According to r2SCAN+SOC, an antimony dopant on a mercury site (Sb_Hg) in In4HgSeTe2 (P2/m) (1 in 4) has a near-Fermi-level density of states (DOS, window half-width ≈ 0.4 eV) of 0.341 states/eV per atom.

According to vdW-DF, the neutral copper vacancy (V_Cu) in Au2CuSn3 (P312) (36-atom cell) has a near-Fermi-level density of states (DOS, window half-width ≈ 0.4 eV) of 0.388 states/eV per atom.